First-principles data

- CdFeC2O6 [R-3], antiferromagnetic order between adjacent (10-11) planes: r2SCAN (remark: doubtful: the cells may be in different spin or electronic states, so their differences needn't come from the stated change) energy relative to the ferromagnetic start -282.5 meV per Fe atom